DFT results

## CaPd2Ag4 [No. 139]
r²SCAN+D3(BJ)+SOC results
density of states N(E) averaged over approximately EF ± 0.4 eV: 0.313 states/eV per atom

## KTlInF7 [No. 38]
DFT-r2SCAN results
formation energy: -2.57 eV/atom